Mo(CH$_2$CHCHCH$_2$)$_3$* → Mo(CH$_2$CHCHCH$_2$)$_2$(CH$_2$CHCCH$_2$)* + H* on Mo(110) precovered with 9.1 NH/nm², simulation cell of 1.75 nm² in the surface plane | rev-vdW-DF2 (remark: this method missed its lab check on clean surfaces' barriers; the layer has a lower arrangement that the search missed; any barrier to entering the layer is left out) | apparent activation barrier, referenced to the gas-phase reactant: -0.92 eV
Ir(CH$_2$CHCH$_2$)(CO)$_3$* dissociation to Ir(CH$_2$CHCH$_2$)(CO)$_2$* + CO* on CO-precovered Ir(111) (5.6 CO nm⁻²), simulation cell of 1.61 nm² in the surface plane | optB88-vdW//rev-vdW-DF2 (remark: the same calculation in rev-vdW-DF2 missed its lab check on clean surfaces' barriers; the barrier may be far too high, as the path may not begin at the reactant's lowest pose) | apparent activation barrier, referenced to the gas-phase reactant: -2.27 eV
*(CH3)2NNH2 → *CH3N(CH2)NH2 + *H on Rh(111) predosed with fluorine to 9.9 atoms nm⁻², 1.01 nm² cell | optB88-vdW//rev-vdW-DF2 (remark: the same calculation in rev-vdW-DF2 missed its lab check on clean surfaces' barriers; any barrier to entering the layer is left out) | apparent activation barrier, referenced to the gas-phase reactant: -2.78 eV
reaction chd* → cyclo[CH2CHCHCHCHCH]* + H* on Ru(0001) precovered with 3.1 Me-amd per nm², 1.59 nm² cell, Me-amd: N,N'-dimethylacetamidinate, chd: 1,3-cyclohexadiene | rev-vdW-DF2 (remark: this method missed its lab check on clean surfaces' barriers; any barrier to entering the layer is left out) | apparent activation barrier, referenced to the gas-phase reactant: 0.18 eV
reaction AlH2(EtCp)* → AlH(EtCp)* + H* on Al/Ru-terminated RuAl(110) | optB88-vdW//rev-vdW-DF2 (remark: the same calculation in rev-vdW-DF2 missed its lab check; the top lies below the separated reactants or products) | apparent activation barrier, referenced to the gas-phase reactant: -4.11 eV